DFT results

## KNb4O5F (space group P4/mmm), +3.6% shear strain between [100] and [001]
PET-OMat-S (machine-learned potential) results
strain-induced change in total energy: 3.045 meV per atom
σ_shear: 2.024 GPa

## zinc-blende BP (space group F-43m), +2.4% biaxial strain in the (001) plane
GFN1-xTB (tight binding) results
strain-induced change in total energy: 13.97 meV per atom
average in-plane normal stress (+ tensile, − compressive): 7.529 GPa

## PtNi3Si4 (space group Pmc2_1), +1.5% biaxial strain in the (001) plane
PET-MAD-S 1.6 (machine-learned potential) results
strain-induced change in total energy: 3.725 meV per atom
average in-plane normal stress (+ tensile, − compressive): 3.053 GPa

## B20 cobalt monosilicide (space group P2_13), +3% biaxial strain in the (001) plane, other dimensions held
DFT (PBE) results
strain-induced change in total energy: 27.67 meV per atom
average in-plane normal stress (+ tensile, − compressive): 12.64 GPa

## cobalt monoxide (space group I-4m2), +3.6% shear strain between [110] and [001]
SevenNet-0 (machine-learned potential) results
remark: doubtful
strain-induced change in total energy: 2.015 meV per atom
σ_shear: 1.492 GPa

## TiGeC2 (space group P6_3mc), +1.6% biaxial strain in the (0001) plane
DFT (PBEsol) results
strain-induced change in total energy: 6.692 meV per atom
average in-plane normal stress (+ tensile, − compressive): 5.686 GPa

## lead(II) selenide, isolated sheet, +4.8% biaxial strain in its plane
PET-OMAD-S (machine-learned potential) results
strain-induced change in total energy: 44.98 meV per atom
average in-plane stress (tensile positive): 2.803 N/m

## LaScTa2O8 (space group Cm), -1.5% uniaxial strain along [001]
SevenNet-0 (machine-learned potential) results
strain-induced change in total energy: 1.279 meV per atom
longitudinal stress in uniaxial tension (+) or compression (−): -1.978 GPa

## ordered Hf0.5Ti0.5Si2 (space group Amm2), +1% uniaxial strain along [001]
SevenNet-0 (machine-learned potential) results
strain-induced change in total energy: 0.424 meV per atom
longitudinal stress in uniaxial tension (+) or compression (−): 0.911 GPa

## Ti2Co2NiSi4 (space group P3m1), +1.5% biaxial strain in the (11-20) plane, other dimensions held
DFT (PBEsol) results
remark: doubtful
strain-induced change in total energy: 6.440 meV per atom

## WSe2, sheet, +2% biaxial strain in its plane
DFT (PBEsol) results
strain-induced change in total energy: 11.20 meV per atom
average in-plane stress (tensile positive): 2.829 N/m

## HfV3Si8 (space group Amm2), -1.5% uniaxial strain along [001]
PET-OMat-S (machine-learned potential) results
strain-induced change in total energy: 1.654 meV per atom
longitudinal stress in uniaxial tension (+) or compression (−): -2.593 GPa

## ordered In0.5Ga0.5S, isolated sheet, -3% biaxial strain in its plane
DFT (r2SCAN) results
strain-induced change in total energy: 18.57 meV per atom
average in-plane stress (tensile positive): -3.401 N/m

## HfMoO5 (space group C2/m), -2.4% uniaxial strain along [100]
DFT (r2SCAN) results
strain-induced change in total energy: 4.029 meV per atom
longitudinal stress in uniaxial tension (+) or compression (−): -3.672 GPa

## VSbO5 (space group Amm2), +2.25% shear strain between [001] and [010]
MACE-MPA-0 (machine-learned potential) results
strain-induced change in total energy: 0.240 meV per atom
σ_shear: 0.234 GPa

## Zn2InAl3O8 (space group Cm), -1.5% biaxial strain in the (100) plane
MACE-MPA-0 (machine-learned potential) results
strain-induced change in total energy: 5.171 meV per atom
average in-plane normal stress (+ tensile, − compressive): -5.258 GPa

## TaWMo2 (space group P2/m), +2% biaxial strain in the (001) plane, other dimensions held
PET-OMAD-S (machine-learned potential) results
strain-induced change in total energy: 21.01 meV per atom
average in-plane normal stress (+ tensile, − compressive): 10.15 GPa

## BaPbHf2O6 (space group P4/mmm), +0.75% biaxial strain in the (110) plane
DFT (PBEsol) results
strain-induced change in total energy: 1.461 meV per atom
average in-plane normal stress (+ tensile, − compressive): 2.447 GPa

## ordered Cs0.25K0.75Cl (space group Pm-3m), +1.6% biaxial strain in the (001) plane, other dimensions held
CHGNet 0.3.0 (machine-learned potential) results
strain-induced change in total energy: 2.222 meV per atom
average in-plane normal stress (+ tensile, − compressive): 0.580 GPa

## ordered Sc0.5Ga0.5N (space group P4/mmm), +1% biaxial strain in the (100) plane
DFT (PBE) results
strain-induced change in total energy: 2.800 meV per atom
average in-plane normal stress (+ tensile, − compressive): 4.224 GPa

## Hf2Ti2VN5 (space group R-3m), -1.5% uniaxial strain along [11-20]
PET-OMAD-S (machine-learned potential) results
strain-induced change in total energy: 2.392 meV per atom
longitudinal stress in uniaxial tension (+) or compression (−): -5.112 GPa

## Al2O3 (space group R3m), -2.4% uniaxial strain along [0001]
PET-MAD-S 1.6+D3(BJ) (machine-learned potential) results
strain-induced change in total energy: 6.553 meV per atom
longitudinal stress in uniaxial tension (+) or compression (−): -9.889 GPa

## FeB-type TiSi (space group Pnma), +0.8% biaxial strain in the (010) plane
PET-MAD-S 1.6 (machine-learned potential) results
strain-induced change in total energy: 1.451 meV per atom
average in-plane normal stress (+ tensile, − compressive): 2.033 GPa

## w-BN (space group P63mc), -3% biaxial strain in the (10-10) plane, other dimensions held
DFT (PBE) results
strain-induced change in total energy: 36.99 meV per atom
average in-plane normal stress (+ tensile, − compressive): -34.83 GPa

## HgZn3Te4 (space group P3m1), +3% biaxial strain in the (11-20) plane, other dimensions held
DFT (PBE) results
strain-induced change in total energy: 15.61 meV per atom
average in-plane normal stress (+ tensile, − compressive): 2.459 GPa

## Al3P2As (space group Imm2), +1% uniaxial strain along [001]
PET-OMAD-S (machine-learned potential) results
strain-induced change in total energy: 0.472 meV per atom
longitudinal stress in uniaxial tension (+) or compression (−): 0.727 GPa

## In4AlPAs4 (space group Cm), -2% biaxial strain in the (010) plane
DFT (PBEsol) results
strain-induced change in total energy: 7.910 meV per atom
average in-plane normal stress (+ tensile, − compressive): -2.394 GPa

## ordered W0.5Mo0.5Co3 (space group P-6m2), -1% uniaxial strain along [11-20]
MACE-MPA-0 (machine-learned potential) results
strain-induced change in total energy: 1.431 meV per atom
longitudinal stress in uniaxial tension (+) or compression (−): -4.003 GPa

## elemental silver (space group Fm-3m), +1% uniaxial strain along [001]
PET-OMat-S (machine-learned potential) results
strain-induced change in total energy: 0.194 meV per atom
longitudinal stress in uniaxial tension (+) or compression (−): 0.367 GPa

## PdNiSi2 (space group P2_1/m), -1% biaxial strain in the (001) plane
MACE-MPA-0 (machine-learned potential) results
strain-induced change in total energy: 1.887 meV per atom
average in-plane normal stress (+ tensile, − compressive): -2.297 GPa

## Rb2InCuCl6 (space group Fm-3m), +1.2% biaxial strain in the (001) plane
DFT (r2SCAN) results
strain-induced change in total energy: 0.157 meV per atom
average in-plane normal stress (+ tensile, − compressive): 0.125 GPa

## calcium metaniobate (space group P4_2/mnm), -3.6% biaxial strain in the (001) plane
PET-OMAD-S (machine-learned potential) results
strain-induced change in total energy: 31.94 meV per atom
average in-plane normal stress (+ tensile, − compressive): -11.76 GPa